Simulation summary

We ran GGA-PBE on HfSrO3 (space group #74) (-3% biaxial strain in the (001) plane) and found that its strain energy is 24.45 meV atom⁻¹ and its mean in-plane stress (negative in compression) is -9.534 GPa.
We ran GGA-PBE on Ti2LaNaO6 (space group #121) (-2.4% biaxial strain in the (100) plane) and found that its strain energy is 15.95 meV atom⁻¹ and its mean in-plane stress (negative in compression) is -9.123 GPa.
We ran r²SCAN on PdPtTe4 (space group #14) (+2.4% uniaxial strain along [001]) and found that its strain energy is 2.781 meV atom⁻¹ and its uniaxial stress (tension positive) is 1.441 GPa.
When Si5C3Ge2 (space group #160) (+1% biaxial strain in the (0001) plane) is calculated with GGA-PBE (remark: doubtful), the strain energy is 2.173 meV atom⁻¹.
We ran CHGNet 0.3.0 (machine-learned potential) on a two-dimensional crystal of Y2C2IBr (+1% uniaxial strain along a shortest lattice vector) and found that its strain energy is 0.158 meV atom⁻¹ and its uniaxial stress as force per unit width (positive for tension) is 0.210 N/m.
When Cu2HfSc (space group #123) (+0.5% uniaxial strain along [100]) is calculated with MACE-MPA-0 (machine-learned potential), the strain energy is 0.122 meV atom⁻¹ and the uniaxial stress (tension positive) is 0.455 GPa.
We ran GGA-PBE on LiBaGaF6 (space group P-31c) (+1% uniaxial strain along [0001]) and found that its strain energy is 0.190 meV atom⁻¹ and its uniaxial stress (tension positive) is 0.585 GPa.
We ran r²SCAN on WNb3O8 (space group #65) (+1.5% biaxial strain in the (100) plane) (remark: doubtful) and found that its strain energy is 9.089 meV atom⁻¹.
When NbTa2Si6 (space group #21) (+1% biaxial strain in the (001) plane) is calculated with SevenNet-l3i5 (machine-learned potential), the strain energy is 2.635 meV atom⁻¹ and the mean in-plane stress (negative in compression) is 2.806 GPa.
When face-centered cubic Au (+0.8% biaxial strain in the (001) plane) is calculated with PET-OMAD-S (machine-learned potential), the strain energy is 0.348 meV atom⁻¹ and the mean in-plane stress (negative in compression) is 0.417 GPa.
We ran PET-OMat-S+D3(BJ) (machine-learned potential) on W4Se7Te (space group #6) (-1.6% biaxial strain in the (001) plane) and found that its strain energy is 7.092 meV atom⁻¹ and its mean in-plane stress (negative in compression) is -3.529 GPa.
We ran PET-MAD-S 1.6 (machine-learned potential) on a two-dimensional crystal of NbHfSe4 (-0.5% uniaxial strain in its plane, at right angles to a shortest lattice vector) and found that its strain energy is 0.199 meV atom⁻¹ and its uniaxial stress as force per unit width (positive for tension) is -0.322 N/m.
We ran GFN1-xTB (tight binding) on wurtzite BN (+1% biaxial strain in the (10-10) plane) and found that its strain energy is 3.642 meV atom⁻¹ and its mean in-plane stress (negative in compression) is 9.743 GPa.
We ran LDA on GaIn3Te2Se2 (space group #156) (+2.4% biaxial strain in the (0001) plane) and found that its strain energy is 7.880 meV atom⁻¹ and its mean in-plane stress (negative in compression) is 1.675 GPa.
We ran SevenNet-l3i5+D3(BJ) (machine-learned potential) on Si11GeN16 (space group #1) (+2% uniaxial strain along [001]) and found that its strain energy is 4.195 meV atom⁻¹ and its uniaxial stress (tension positive) is 6.337 GPa.
We ran GGA-PBE on BiPb (space group #123) (-2% biaxial strain in the (110) plane) (remark: doubtful) and found that its strain energy is 2.443 meV atom⁻¹.
We ran rigid-ion Morse (force field) on Zn2MgO3 (space group #36) (-1.6% uniaxial strain along [010]) and found that its strain energy is 0.885 meV atom⁻¹ and its uniaxial stress (tension positive) is -1.487 GPa.
We ran GGA-PBEsol on wurtzite GaN (-1.5% biaxial strain in the (0001) plane) and found that its strain energy is 7.195 meV atom⁻¹ and its mean in-plane stress (negative in compression) is -6.812 GPa.
When Ni3Co (space group #166) (+3% biaxial strain in the (0001) plane, other dimensions held) is calculated with PET-OMat-S (machine-learned potential), the strain energy is 26.75 meV atom⁻¹ and the mean in-plane stress (negative in compression) is 12.36 GPa.
We ran Stillinger-Weber (force field) on Hg3CdSe2Te2 (space group #6) (-2.4% biaxial strain in the (001) plane) and found that its strain energy is 8.630 meV atom⁻¹ and its mean in-plane stress (negative in compression) is -1.848 GPa.
When TiYGe (space group #129) (+2.4% biaxial strain in the (001) plane) is calculated with MACE-MPA-0 (machine-learned potential), the strain energy is 12.53 meV atom⁻¹ and the mean in-plane stress (negative in compression) is 3.860 GPa.
When Ta2O5 (space group #65) (-1.5% biaxial strain in the (010) plane) is calculated with PET-MAD-S 1.6 (machine-learned potential), the strain energy is 10.05 meV atom⁻¹ and the mean in-plane stress (negative in compression) is -7.985 GPa.
We ran PET-MAD-S 1.6 (machine-learned potential) on a two-dimensional crystal of TiPbCl3I3 (-0.8% biaxial strain in its plane) and found that its strain energy is 0.331 meV atom⁻¹ and its average in-plane stress (tensile positive) is -0.113 N/m.
We ran r²SCAN on InGa2AlSb4 (space group R3m) (-1.5% biaxial strain in the (0001) plane) and found that its strain energy is 5.065 meV atom⁻¹ and its mean in-plane stress (negative in compression) is -1.778 GPa.